DFT results

Formula; Case; Functional; Remark; Vibrational frequency of Ar in the fixed host (lowest of three modes) [cm⁻¹]; Vibrational frequency of Ar in the fixed host (middle of three modes) [cm⁻¹]; Vibrational frequency of Ar in the fixed host (highest of three modes) [cm⁻¹]
one additional Ar atom incorporated in an amorphous WSi2 matrix; in one cell, at the highest saddle of the easiest endless path, with nearby atoms Si 2.39, W 2.39, Si 2.80 Å away; DFT-r2SCAN; "a learned potential made the glass; no mode is imaginary here, as the unstable one also moves the host"; 156; 252; 315